DFT results

1. CoCl$_2$ adsorbed on the Co/Si-terminated CoSi(100) surface: RPBE//rev-vdW-DF2 (remark: the same calculation in rev-vdW-DF2 missed its lab check on binding energies) harmonic free energy of adsorption at 10 Pa (200 °C) -1.21 eV, harmonic free energy of adsorption at 10 Pa (300 °C) -0.93 eV, harmonic free energy of adsorption at 10 Pa (400 °C) -0.66 eV